{"compound": "Sc2HfIr3", "space_group": "Cmmm", "method": "r²SCAN", "N(E_F) including spin-orbit coupling [per eV per atom]": 0.29, "atomisation energy per atom including spin-orbit effects [eV/atom]": 6.61}
{"compound": "MnTlK2I6", "space_group": "P1", "method": "r2SCAN+U+rVV10", "N(E_F) including spin-orbit coupling [per eV per atom]": 0.21}
{"compound": "Pd8Pt", "space_group": "I4/mmm", "method": "r²SCAN", "N(E_F) including spin-orbit coupling [per eV per atom]": 1.61}
{"compound": "SrIrZn3", "space_group": "P4/nmm", "method": "r²SCAN", "N(E_F) including spin-orbit coupling [per eV per atom]": 0.42}
{"compound": "Al6PdIr5", "space_group": "Cmmm", "method": "r²SCAN", "N(E_F) including spin-orbit coupling [per eV per atom]": 0.28}
{"compound": "Au4MgCa", "space_group": "P6/mmm", "method": "r²SCAN", "N(E_F) including spin-orbit coupling [per eV per atom]": 0.35}
{"compound": "Mo4W5Nb", "space_group": "P4/mmm", "method": "r²SCAN", "N(E_F) including spin-orbit coupling [per eV per atom]": 0.46}
{"compound": "Ag5Pt4", "space_group": "Cm", "method": "r²SCAN", "N(E_F) including spin-orbit coupling [per eV per atom]": 0.62}